With r2SCAN, we obtain for an In atom (with a share of the trapped electrons; neighbours O at 2.07, 2.21, 2.31 and 2.58 Å; nearest metal Ga at 2.70 Å; 2.06 Å from the defect) at an O vacancy holding one H (charge -1; as H on metal; the missing O was bonded to 4 In; nearest metals In at 2.1 Å, In at 2.3 Å, In at 2.3 Å, In at 2.6 Å and Ga at 3.1 Å) in amorphous indium gallium oxide with an atomic In:Ga ratio of 1:1 (remark: such values missed their lab check, which had only other elements; a learned potential made the glass; it may ionize in a larger cell; metals trap two of the electrons, and in HSE06 such forms are almost never as stable as charge +1) a ¹¹⁵In quadrupolar coupling constant C_Q of -354 MHz and an asymmetry ηQ of the quadrupole coupling tensor of 0.08.

Calculations on H interstitial near the amorphous Al2O3/amorphous InGa3Zn2O8 interface (site in a-Al2O3 at 0.6 Å from interface no. 1, coordinated by 1 O in the +1 state and by 2 O in the -1 state) with HISS (remark: one site in one model; the H stays a proton, with its electrons on the stack's own atoms; the same calculation in HSE06 missed its lab check) yield an effective correlation energy U for defect charge q = 0 of -3.32 eV.

Calculations on interstitial H next to interstitial O in HfZrO4 (Pc) (polar orthorhombic phase, Hf and Zr in alternate (001) planes, charge 0, spin 1/2, about C1 symmetry, nucleus: Hf with 7 O at 2.02 to 2.25 Å, 2.08 Å from the atom with the most spin) with PBEsol on HSE06 geometries (remark: this charge is never the stable one) yield an integrated spin magnetization in the atom's Voronoi volume of -0.010 electrons.

With RPBE//rev-vdW-DF2, we obtain for CH3CH(CH3)CHC(CH3)CH3(ads) → CH3C(CH3)CHC(CH3)CH3(ads) + H(ads) on the Ru(10-11) surface (remark: the reactant is unbound in this method, so this means little) an Ea from the adsorbed reactant of 0.41 eV.

Calculations on Cl_S–V_S complex with both defects in the same S plane of free-standing monolayer 2H-MoS2 with dielectric-dependent range-separated hybrid r²SCAN yield a q at EF = E_VBM + Eg/2 of 0.00 e, a most positive stable charge state of 1 e and a minimum stable defect charge q_min of -1 e.

Calculations on the band of the torsion of OH bonded to Hf (mixed with the bend of OH bonded to Hf; 2 modes per cell) at the reacting site after the step Mo(CO)6 → Mo(CO)5* + CO on hydroxylated (-111) face of monoclinic-phase HfO2 with singly coordinated OH at 2.3 nm⁻² and bridging OH at 2.3 nm⁻² (supercell cross-section 1.3 nm²) with PBEsol (remark: such values missed their lab check in r2SCAN+rVV10; the product may have lower forms; less sure, as it couples to atoms that were held) yield an intensity-weighted mean harmonic frequency of 558 1/cm.

With ωB97X-D3(BJ), we obtain for gaseous NbF5(NH3)⁺ (doublet, in loosely held pieces, cation of: amminepentafluoroniobium) a Hirshfeld charge on Nb of 1.22 e, a lowest F Hirshfeld atomic charge of -0.25 e, a most positive stockholder (Hirshfeld) charge of any F atom of -0.19 e, an unpaired spin population on niobium from Hirshfeld analysis of 0.00 and a spin population (Hirshfeld) of each fluorine atom of 0.00.

With PBEsol, we obtain for a single Au adatom at a B step (with a triangular microfacet) of Cu(111) (remark: the same calculation in r2SCAN+rVV10 missed its lab check on barriers) an energy barrier for adatom hops across the upper terrace of 0.061 eV, an edge-diffusion activation barrier at the lower step edge (hop mechanism) of 0.450 eV, an interlayer hopping barrier Ea, upper step edge → lower terrace of 0.461 eV, an Ehrlich–Schwoebel barrier for hopping (step-descent saddle energy minus terrace saddle energy) of 0.321 eV, an activation energy for step descent via the exchange mechanism, starting at the upper edge of 0.207 eV and an Ehrlich–Schwöbel barrier via atomic exchange (saddle-point energy at the step minus that on the terrace) of 0.068 eV.

With DD-r²SCAN, we obtain for the point defect Fe_La in A-La2O3 (most stable geometry for each charge state) (remark: the supercell may bias an open shell's anisotropy; not checked against measurements) a dE_f/dε for biaxial strain in the (001) plane, tension positive, q = 0 of 178 meV/%, a lowest slope of formation energy vs. tensile strain among defect orientations, uniaxial stress along [100], charge 0 of 34 meV/% and a strain derivative of the defect formation energy for uniaxial stress along [100] (tensile strain positive), charge state 0, maximum over defect orientations of 34 meV/%.

With HSE06, we obtain for the point defect Mn_Sn in tetragonal SnO a nearest-neighbour distance dNN of Mn (neighbour: O), charge 0 of 2.09 Å and a manganese displacement from the lattice site in the 0 charge state of 0.34 Å.

With rev-vdW-DF2, we obtain for the reaction Rh(Cp)* → Rh(cyclo[CCHCHCHCH])* + H* on Rh(211) (remark: this method puts whole depositions too far uphill) a ΔrE for separately adsorbed species of 0.17 eV.

With HSE06 on r²SCAN geometries, we obtain for an O atom (bonded to 3 In and 1 Zn; 2.70 Å from the defect) at an O vacancy (charge +2; the missing O was bonded to 4 In; nearest metals In at 2.3 Å, In at 2.5 Å, In at 2.6 Å, In at 2.7 Å and Zn at 3.2 Å) in amorphous indium zinc oxide with an atomic In:Zn ratio of 5:1 (remark: such values missed their lab check; a learned potential made the glass) a C_Q(¹⁷O) of -2.63 MHz.